crystal; symmetry; system; theory; remark; result
amorphous Ga-Zn oxide (Ga:Zn = 5:1); -; "Ga atom (bonded to 5 O; 3.59 Å from the defect) at an O vacancy holding two H (charge 0; as two H on metals; the missing O was bonded to 3 Ga; nearest metals Ga at 1.9 Å, Ga at 2.1 Å, Ga at 2.6 Å, Ga at 3.0 Å and Ga at 3.4 Å)"; HSE06 on r2SCAN geometries; "such values missed their lab check; a learned potential made the glass"; ⁷¹Ga quadrupole coupling C_Q (eQV_zz/h) 20.0 MHz
gallium zinc oxide (amorphous, 1 Ga per 5 Zn); -; "Ga atom (with a share of the trapped electrons; neighbours O at 1.87, 1.90 and 1.94 Å; nearest metal Ga at 2.51 Å; 1.76 Å from the defect) at an O vacancy (charge 0; the missing O was bonded to 2 Ga and 1 Zn; nearest metals Ga at 1.6 Å, Ga at 1.8 Å, Zn at 2.5 Å, Zn at 3.0 Å and Zn at 3.4 Å)"; LAK on r2SCAN geometries; "such values missed their lab check; a learned potential made the glass"; "⁷¹Ga quadrupole coupling C_Q (eQV_zz/h) -14.7 MHz; quadrupolar asymmetry parameter η_Q 0.26"
ordered Hf0.5Zr0.5O2; No. 7; W_{Hf}–Sr_{Hf} center, polar orthorhombic phase, Hf and Zr in alternate (001) planes, charge -2, spin 1, about C1 symmetry, nucleus: O with 1 Zr at 1.97 Å, 1 W at 2.00 Å and 1 Sr at 2.26 Å, 2.0 Å from the atom with the most spin; r2SCAN on HSE06 geometries; -; "¹⁷O nuclear quadrupole coupling e²Qq/h -2.69 MHz; Voronoi spin population of the atom 0.086 electrons"
EtSH adsorbed on bare α-Al2O3(1-102); -; coverage 0.82 per nm², reacted: split into C2H5S (on Al) and H (on O), 1 S-H bond opened; ωB97M-V//r2SCAN+rVV10; "not checked against measurements; other products may be lower"; reactive adsorption energy from the gas (negative if exothermic) -1.55 eV
SiH2I adsorbed on Si-terminated CoSi2(111) precovered with 9.0 Cl per nm²; -; 1.12 nm² cell; rev-vdW-DF2; "the surface itself rearranges; the layer rearranges into a higher form than its reference, and a lower one may exist; may include a further rebuilding of the surface"; "d_min(Si–Co), adsorbate Si to surface Co 2.36 Å; shortest Si-Si bond length at the adsorbate/surface interface 2.90 Å; Si–H bond length in the adsorbate 1.48 Å; Si–I bond length in the adsorbate 2.55 Å"
single Au atom adsorbed at an A-type, square-microfaceted step of Ag(111); -; -; transition-state theory on RPBE with r2SCAN+rVV10's prefactor; "the same calculation in r2SCAN+rVV10 missed its lab check on barriers; only a scale, as the barrier is under 3 kT"; "intralayer hop rate per path on the terrace, 25 °C 5.7e+10 s⁻¹; intralayer hop rate per path on the terrace, 100 °C 1e+11 s⁻¹; intralayer hop rate per path on the terrace, 250 °C 2.1e+11 s⁻¹; intralayer hop rate per path on the terrace, 400 °C 3e+11 s⁻¹"
β-Si3N4(0001) (NH2: 6.0 nm⁻², NH: 6.0 nm⁻²); -; "band of the rock of NH2 bonded to Si (mixed with the bend of NH bonded to two Si; the lower in wavenumber of 2 such; one mode per cell) at the reacting site before the step N-MoF5* + N2H4 → N-MoF4(NHNH2)* + HF (earlier: MoF6 binds at N-H and loses F as HF; one surface proton had also moved), 1.5 nm² cell"; r2SCAN+rVV10; such values missed their lab check in r2SCAN+rVV10; harm. freq. 811 cm^-1
an As vacancy near the interface of pseudomorphic In0.5Ga0.5P on GaAs(001); -; 2.1 Å into the GaAs from interface 1, at a site bonded to 4 Ga; hybrid DFT (HSE06); "one site in one model; a metastable level; this method missed its lab check"; "vertical transition level relative to the valence band maximum of GaAs, q = +3 → +2 0.39 eV; Franck-Condon shift in the final state of the +3 → +2 charge transition 0.32 eV; vertical transition level relative to the valence band maximum of GaAs, q = +2 → +3 -0.34 eV; Franck-Condon shift in the final state of the +2 → +3 charge transition 0.41 eV; ΔQ (+3/+2) 4.8 amu^½ Å"
1L In2SSe2 (α-In2Se3 prototype, bottom→top S-In-Se-In-Se); -; the polar form is the one with its fourfold metal below, lowest form kept from a search in a 1×1 cell, on the polar form's lattice, space group P1; r2SCAN+rVV10; "not checked against measurements; only roughly relaxed, and may have returned to the polar or another known form"; "energy difference ΔE with respect to the polar phase -25.00 meV per 5-atom cell; magnitude of the electrostatic potential drop across it 0.14 V; height difference h between the uppermost and lowermost atomic planes 6.28 Å"
bare (010) surface of β-Ga2O3; -; reaction Ga* + 3 HCl(g) + 2 N2H4(g) → Ga vacancy holding 3 H + GaCl3(N2H4)2(g) at a top Ga atom (originally bonded to 3 O), 1.37 nm² cell; RPBE//r2SCAN+rVV10; "not checked against measurements; the surface is metastable, as it has a lower form"; overall reaction energy per removed atom -5.45 eV
metal-ferroelectric-metal stack of (111)-oriented Pca2_1 Hf0.5Zr0.5O2 and Rh(111) electrodes at zero bias; -; 6 cation planes thick, ordered alloy, fcc Rh strained to fit the film, abrupt single-domain model, polarization counted from cubic fluorite, with 1/2 O removed and 1/2 F added for each outermost cation at its top interface, polarized toward the top interface; LDA on r2SCAN+rVV10 geometries; "not checked against measurements; includes any change in the interface's reconstruction"; energy change from the stoichiometric interface (relative to O2 and F2 at 0 K, uncorrected) -0.26 eV per O replaced
hafnium silicide (HfSi2); No. 63; freestanding [100]-oriented nanowire, 0.58 nm in diameter,, 6 atoms per repeat, as Hf2Si4; PBEsol on rescaled r2SCAN geometries; this method missed its lab check on elements' work functions; work function Φ 3.93 eV